We ran r²SCAN+rVV10 on a single antimony adatom on the silicon (100)-(2×1) surface with one chlorine atom bonded to every dimer atom (remark: not checked against measurements; one such structure, met by chance) and found that its adsorption energy from the free atom, once it has entered or rearranged the surface is -1.328 eV.